When a (111)-oriented surface of Ag₃Pt [Pm3̄m] (9.3-Å-thick slab) is calculated with PET-OMat-S (machine-learned potential), the E_surf is 0.91 J m-2. When a (0001)-oriented surface of MgGeO₃ ilmenite (9.3-Å-thick slab) is calculated with PET-MAD-S 1.6 (machine-learned potential), the E_surf is 1.13 J m-2. When a (001)-oriented surface of InScO₃ [C2/m] (19.7-Å-thick slab) is calculated with PBE (remark: doubtful: it includes the strain energy of another functional's geometry), the E_surf is 0.69 J m-2. When a (112̄0)-oriented surface of Ga₂AlP₃ [P3m1] (5.8-Å-thick slab) is calculated with LDA (remark: doubtful: it includes the strain energy of another functional's geometry), the E_surf is 1.11 J m-2. We ran PBE on a (100)-oriented surface of rutile (TiO₂) (6.9-Å-thick slab) (remark: doubtful: it includes the strain energy of another functional's geometry) and found that its E_surf is 0.80 J m-2. When TiO2 (rutile, P42/mnm) is measured, the mean surface energy is 2.2 J/m² (anhydrous surface). When a (001)-oriented surface of rutile HfO₂ (4.8-Å-thick slab) is calculated with PBE, the E_surf is 2.23 J m-2. We ran PBEsol on a (110)-oriented surface of YInN₂ [P4/mmm] (7.1-Å-thick slab) and found that its E_surf is 0.95 J m-2. When a (100)-oriented surface of CdZnTe₂ [Pmn2₁] (6.8-Å-thick slab) is calculated with PBE, the E_surf is 0.18 J m-2. When a (010)-oriented surface of Sc₃InN₄ [C2/m] (4.8-Å-thick slab) is calculated with PBE (remark: doubtful: it includes the strain energy of another functional's geometry), the E_surf is 2.53 J m-2. We ran revPBE on a (112̄0)-oriented surface of MgHgS₂ [R3m] (4.1-Å-thick slab) (remark: doubtful: it includes the strain energy of another functional's geometry) and found that its E_surf is 0.26 J m-2. When a (112̄0)-oriented surface of MgSnSSe [R3m] (3.9-Å-thick slab) is calculated with vdW-DF2 (remark: doubtful: it includes the strain energy of another functional's geometry), the E_surf is 0.15 J m-2. We ran PET-MAD-S 1.6 (machine-learned potential) on a (112̄0)-oriented surface of Cd₂SeTe [P3m1] (4.5-Å-thick slab) and found that its E_surf is 0.24 J m-2. When a (010)-oriented surface of In₃AuSn [Cm] (7.0-Å-thick slab) is calculated with MACE-MPA-0 (machine-learned potential), the E_surf is 0.40 J m-2. When the (010) surface of LaYO3 [P21/m] (3.8 Å film) is calculated with WC (remark: doubtful: it includes the strain energy of another functional's geometry), the E_surf is 1.13 J m-2. We ran PBEsol on a (0001)-oriented surface of rhombohedral In₂O₃ (9.8-Å-thick slab) (remark: doubtful: it includes the strain energy of another functional's geometry) and found that its E_surf is 1.14 J m-2. We ran vdW-DF-C09 on the (001) surface of LaGa2 [Imma] (4.2 Å film) and found that its E_surf is 1.42 J m-2. When the (11-20) surface of MnBi [P63/mmc] (4.2 Å film) is calculated with MS2 (remark: doubtful: it includes the strain energy of another functional's geometry), the E_surf is 0.81 J m-2. When a (110)-oriented surface of L21-TiNi₂Al (6.3-Å-thick slab) is calculated with PET-OMat-S (machine-learned potential), the E_surf is 1.84 J m-2. When a (010)-oriented surface of CuBiTeSe [Pmc2₁] (8.7-Å-thick slab) is calculated with PBE+D3 (remark: doubtful: it includes the strain energy of another functional's geometry), the E_surf is 0.34 J m-2. We ran LDA on a (001)-oriented surface of monoclinic ZrO₂ [P2₁/c] (5.2-Å-thick slab) and found that its E_surf is 1.61 J m-2. Experimentally, ZrO2 (monoclinic, P21/c) has a mean surface energy of 3.4 J/m² (surface enthalpy, anhydrous surface, averaged over facets, calorimetry on nanoparticles). When a (112̄0)-oriented surface of PdNiAl₃ [P3m1] (4.1-Å-thick slab) is calculated with PBE (remark: doubtful: it includes the strain energy of another functional's geometry), the E_surf is 1.58 J m-2. When a (010)-oriented surface of orthorhombic CsPbBr₃ [Pnma] (9.1-Å-thick slab) is calculated with PBEsol, the E_surf is 0.18 J m-2. When a (010)-oriented surface of HfSiO₄ [Cmmm] (6.5-Å-thick slab) is calculated with PBEsol, the E_surf is 1.10 J m-2. We ran PET-OMat-S (machine-learned potential) on a (010)-oriented surface of MnP-type PtGe [Pnma] (5.5-Å-thick slab) and found that its E_surf is 1.02 J m-2. When a (100)-oriented surface of C11b NbSi₂ [I4/mmm] (8.2-Å-thick slab) is calculated with PBE, the E_surf is 2.24 J m-2. We ran PBEsol on a (112̄0)-oriented surface of In₅P₃Sb₂ [R3m] (4.3-Å-thick slab) and found that its E_surf is 0.41 J m-2. When a (001)-oriented surface of rock-salt ZrN [Fm3̄m] (15.9-Å-thick slab) is calculated with PBEsol, the E_surf is 1.62 J m-2. When a (0001)-oriented surface of Mg₂Pt₃O₈ [R3̄m] (9.7-Å-thick slab) is calculated with MACE-MPA-0+D3(BJ) (machine-learned potential), the E_surf is 0.98 J m-2. We ran EAM (force field) on a (0001)-oriented surface of WMo₃ [R3̄m] (5.4-Å-thick slab) and found that its E_surf is 2.91 J m-2. When the (11-20) surface of CoCuSi4 [R-3m] (7.8 Å film) is calculated with PBE, the E_surf is 1.09 J m-2. When a (010)-oriented surface of InSn [C2/m] (8.2-Å-thick slab) is calculated with PBEsol, the E_surf is 0.50 J m-2. We ran PBE on a (110)-oriented surface of AuIn₂ [Fm3̄m] (11.5-Å-thick slab) (remark: doubtful: it includes the strain energy of another functional's geometry) and found that its E_surf is 0.55 J m-2.